First-principles data

According to DFT-r2SCAN, La2YIr4Ge3 (space group P-4m2, tetragonal) has an E_form of -0.9 eV atom⁻¹.

According to DFT-r2SCAN, YMn2P2 (space group I4/mmm) has an E_form of -0.9 eV atom⁻¹.

At the DFT-r2SCAN level, MnNi5Zn4 (space group P4/mmm, tetragonal) shows an E_form of -0.2 eV atom⁻¹.

According to r2SCAN+U, Na2CdNiCl6 (space group R3, rhombohedral) has an E_form of -1.5 eV atom⁻¹.

According to DFT-r2SCAN, MgSn3 (space group I4/mmm, tetragonal) has an E_form of 0.1 eV atom⁻¹.

At the r2SCAN+U level, Cu3Ni4NbO12 (space group Im-3) shows an E_form of -1.1 eV atom⁻¹.

According to DFT-r2SCAN, Fe6PdPt5 (space group Immm, orthorhombic) has an E_form of -0.3 eV atom⁻¹.

According to r2SCAN+rVV10, C20H12ClFO2S (space group P-1, triclinic) has an E_form of -0.1 eV atom⁻¹.

According to DFT-r2SCAN, Y4Rh9Ga5 (space group R-3m) has an E_form of -0.9 eV atom⁻¹.

At the DFT-r2SCAN level, La5Ni2Au (space group I4/mcm) shows an E_form of -0.4 eV atom⁻¹.

At the DFT-r2SCAN level, TiRu6Si5 (space group Cmmm, orthorhombic) shows an E_form of -0.7 eV atom⁻¹.

According to r2SCAN+rVV10, TlZnScCl6 (space group P-31c, trigonal) has an E_form of -1.8 eV atom⁻¹.

According to r2SCAN+U, CaMn(SO4)2 (space group C2/m, monoclinic) has an E_form of -2.2 eV atom⁻¹.

According to r2SCAN+rVV10, Sr2CuAs2 (space group C2/m) has an E_form of -1.0 eV atom⁻¹.

At the DFT-r2SCAN level, YUS3 (space group Pnma, orthorhombic) shows an E_form of -2.2 eV atom⁻¹.

At the DFT-r2SCAN level, LaPdGe3 (space group P2/m, monoclinic) shows an E_form of -0.7 eV atom⁻¹.

At the DFT-r2SCAN level, Sr2CuCoN2 (space group Pmmm) shows an E_form of -0.6 eV atom⁻¹.

At the DFT-r2SCAN level, Cr2CoB2 (space group P4/mbm, tetragonal) shows an E_form of -0.3 eV atom⁻¹.

According to r2SCAN+rVV10, wurtzite aluminum antimonide has an E_form of -0.2 eV atom⁻¹. Experimentally, AlSb (zincblende, F-43m) has a formation enthalpy of -50.4 kJ/mol, or -0.261 eV/atom (298.15 K).

According to DFT-r2SCAN, CaPdAg4 (space group F-43m, cubic) has an E_form of -0.2 eV atom⁻¹.

According to DFT-r2SCAN, Pt2Ag4Au3 (space group P-1, triclinic) has an E_form of 0.0 eV atom⁻¹.

According to r2SCAN+U+rVV10, MnS2O6F2 (manganese(II) fluorosulfate) (space group P-3, trigonal) has an E_form of -1.8 eV atom⁻¹.

At the DFT-r2SCAN level, CaCoRuAs2 (space group I-4m2, tetragonal) shows an E_form of -0.6 eV atom⁻¹.

According to r2SCAN+U, Li2VP2O7 (space group P-1, triclinic) has an E_form of -2.5 eV atom⁻¹.

At the DFT-r2SCAN level, CoPt15Zn4 (space group P4/mmm) shows an E_form of -0.3 eV atom⁻¹.

At the r2SCAN+U+rVV10 level, Fr2NiO2 (space group I4/mmm, tetragonal) shows an E_form of -1.2 eV atom⁻¹.

According to DFT-r2SCAN, Sc2Rh5GeB2 (space group P4/mbm, tetragonal) has an E_form of -0.9 eV atom⁻¹.

According to DFT-r2SCAN, MoCr3 (space group Fm-3m) has an E_form of 0.1 eV atom⁻¹.

According to DFT-r2SCAN, Ti6RhP2 (space group P-62m, hexagonal) has an E_form of -0.9 eV atom⁻¹.

At the r2SCAN+U level, γ-Na2UF6 shows an E_form of -3.6 eV atom⁻¹.

According to DFT-r2SCAN, Ra6NpO8 (space group Fm-3m, cubic) has an E_form of -2.8 eV atom⁻¹.

According to r2SCAN+rVV10, KPCl6 (space group F-43m, cubic) has an E_form of -1.2 eV atom⁻¹.